Computed values

crystal	space group	system	theory	hole mass (harmonic mean over directions) [m_e]
ordered SnS0.5Se1.5	Cm	two-dimensional crystal, 1 layer	PBE+D3(BJ)	0.400